First-principles data

[SevenNet-l3i5 (machine-learned potential)] La2Ir4CuSi3 (space group No. 115), neutral vacancy on the iridium sublattice (V_Ir) (site 1 of 3), 30 atoms per supercell, pure elements as reference: formation energy = 2.26 eV
[r2SCAN meta-GGA] ZrOsAs (space group No. 157), neutral vacancy on the arsenic sublattice (V_As) (next to 3 Os and 6 Zr), 27 atoms per supercell, pure elements as reference: formation energy = 3.18 eV
[DFT (PBEsol)] Au4Ag3Al (space group P4/mmm), neutral Al-on-Au antisite (12-fold site), 32-atom cell, from the pure elements: formation energy = -0.38 eV
[DFT (PBEsol)] Y3Ni2AuIn3 (space group No. 157), neutral vacancy on the nickel sublattice (V_Ni), 27 atoms per supercell, pure elements as reference: formation energy = 1.24 eV